DFT results

According to r²SCAN with spin–orbit coupling, SrYScTe<sub>4</sub> (P2/m) (remark: The undoped crystal's own electrons and holes change the coefficient by 10 μV/K or more up to 10¹⁸ per cm³ at 600 K and up to 10¹⁹ at 900 K, and the second set's often at heavier doping and lower temperature too. Those values hang on the gap, and on giving electrons and holes the same relaxation time. r2SCAN usually makes a gap too narrow. HSE06 gives these bands a gap of 0.73 eV) has a undoped conductivity over relaxation time (third, 300 K) of 0.00035 ×10¹⁸ per Ω m s, a undoped conductivity over relaxation time (third, 600 K) of 0.042 ×10¹⁸ per Ω m s and a undoped conductivity over relaxation time (third, 900 K) of 0.27 ×10¹⁸ per Ω m s. According to PBEsol on HSE06 bands, hole transport in cubic CeO<sub>2</sub> has a highest phonon energy of 70 meV. According to r²SCAN with spin–orbit coupling, CaAuBi (F-43m) (remark: The undoped crystal's own electrons and holes change the coefficient by 10 μV/K or more up to 10²⁰ per cm³ at 300 K, up to 10²⁰ at 600 K and up to 10²⁰ at 900 K, and the second set's often at heavier doping and lower temperature too. Those values, of which some even have their sign reversed, hang on the overlap, and on giving electrons and holes the same relaxation time. r2SCAN can close a real gap. HSE06 gives these bands no gap) has a undoped carriers of each sign (300 K) of 2.4e+20 per cm³, a undoped carriers of each sign (600 K) of 2.6e+20 per cm³ and a undoped carriers of each sign (900 K) of 2.9e+20 per cm³. According to DFT (r2SCAN), Pr3Si2S8I (C2/c) has a mean on site force constant (Pr) of 105 N/m, a mean on site force constant (Si) of 322 N/m, a mean on site force constant (S) of 146 N/m and a mean on site force constant (I) of 45 N/m. At the r²SCAN with spin–orbit coupling level, holes in CaSc2TiO6 (R3) shows a Seebeck coefficient at 600 K (doping 1e+18 per cm³) of 823 μV/K, a Seebeck coefficient at 600 K (doping 1e+19 per cm³) of 625 μV/K, a Seebeck coefficient at 600 K (doping 1e+20 per cm³) of 427 μV/K and a Seebeck coefficient at 600 K (doping 1e+21 per cm³) of 232 μV/K. According to r²SCAN with spin–orbit coupling, conduction electrons in PtSeS (P3m1) (remark: The undoped crystal's own electrons and holes change the coefficient by 10 μV/K or more up to 10¹⁸ per cm³ at 300 K, up to 10¹⁹ at 600 K and up to 10²⁰ at 900 K, and the second set's often at heavier doping and lower temperature too. Those values hang on the gap, and on giving electrons and holes the same relaxation time. r2SCAN usually makes a gap too narrow. HSE06 gives these bands a gap of 0.58 eV) has a Seebeck coefficient at 900 K (doping 1e+18 per cm³) of -116 μV/K, a Seebeck coefficient at 900 K (doping 1e+19 per cm³) of -149 μV/K, a Seebeck coefficient at 900 K (doping 1e+20 per cm³) of -290 μV/K and a Seebeck coefficient at 900 K (doping 1e+21 per cm³) of -183 μV/K. At the HSE06 with spin–orbit coupling level, conduction electrons in Sr<sub>3</sub>CaPtO<sub>6</sub> (R-3c) shows a highest power factor over relaxation time (300 K) of 22 ×10¹⁰ W/(m K² s), a highest power factor over relaxation time (600 K) of 27 ×10¹⁰ W/(m K² s) and a highest power factor over relaxation time (900 K) of 27 ×10¹⁰ W/(m K² s). According to r²SCAN+U, BaSrFeO<sub>4</sub> (Cmcm) has a site moments (Fe) of 3.49 μB.